NiSn2Bi (P21/m) by PBEsol -> average distance from the Ni site to its 9 nearest neighbors 2.853 Å
LN-type ZnSnO3, -0.75% equibiaxial strain in (11-20) by HSE06 -> volume per atom 11.2 A^3/atom
calcium nickel arsenide Ca2Ni3As (R-3m) by HSE06 (remark: doubtful: it includes the strain energy of another functional's geometry) -> formation enthalpy -0.38 eV per atom
zinc tungsten nitride ZnWN2 (P63mc) by LDA -> N(E) within ~0.2 eV of E_F 0.032 states/eV per atom